Simulation summary

product complex for the gas-phase protonolysis reaction Mo(CH2CHCH2)4 + HI → Mo(CH2CHCH2)3I + CH3CHCH2, 2S+1 = 1 by ωB97X-D3(BJ) => H-C distance (bond that the reaction forms) 1.10 Å, H-C Mayer bond order (bond that the reaction forms) 0.95
transition state of the gas-phase protolysis Ru(CH3)Cp(CO)2 + HBr → RuCpBr(CO)2 + CH4, singlet PES, step 2/2 by ωB97X-D3(BJ) => H-C distance (bond that the reaction forms) 1.12 Å, H-C Mayer bond order (bond that the reaction forms) 0.83
reactant complex of the gas-phase protolysis Ti(N(CH3)2)3Cp + HCOOH → Ti(N(CH3)2)3(HCOO) + CpH, 2S+1 = 1 by ωB97X-D3(BJ) => H-C distance (bond that the reaction forms) 2.91 Å, H-C Mayer bond order (bond that the reaction forms) 0.00
transition state of the gas-phase protolysis PtH2(MeCp)(CH3) + H2 → PtH3(MeCp) + CH4, singlet pathway by ωB97X-D3(BJ) => H-C distance (forming bond) 1.72 Å, H-C Mayer bond order (forming bond) 0.25
product complex of the gas-phase protolysis Rh(EtCp)(chd) + HI → Rh(chd)I + EtCpH, singlet; EtCpH: 1-ethylcyclopentadiene, chd: 1,3-cyclohexadiene by ωB97X-D3(BJ) => H-C distance (bond that the reaction forms) 1.10 Å, H-C Mayer bond order (bond that the reaction forms) 0.94
first-order saddle point on the gas-phase protolysis pathway from Al(CH3)ClF + HF to AlClF2 + CH4, singlet pathway by ωB97X-D3(BJ) => H-C distance (forming bond) 1.59 Å, H-C Mayer bond order (forming bond) 0.28
first-order saddle point on the gas-phase protolysis pathway from Sn(CH3)3(NH2) + NH3 to Sn(CH3)2(NH2)2 + CH4, singlet pathway by ωB97X-D3(BJ) => H-C distance (forming bond) 1.57 Å, H-C Mayer bond order (forming bond) 0.44
first-order saddle point on the gas-phase protolysis pathway from AlH(CH3)2 + CH3SH to AlH(CH3S)(CH3) + CH4, singlet pathway by ωB97X-D3(BJ) => H-C distance (forming bond) 1.54 Å, H-C Mayer bond order (forming bond) 0.28
gas-phase adduct of Ta(CH3)2(NH2)Cl2 with NH3 preceding protonolysis to Ta(CH3)(NH2)2Cl2 and CH4, 2S+1 = 1 by ωB97X-D3(BJ) => H-C distance (bond that the reaction forms) 2.61 Å, H-C Mayer bond order (bond that the reaction forms) 0.00
first-order saddle point on the gas-phase protolysis pathway from SiH2(CH3)2 + H2 to SiH3CH3 + CH4, singlet pathway by ωB97X-D3(BJ) => H-C distance (forming bond) 1.35 Å, H-C Mayer bond order (forming bond) 0.37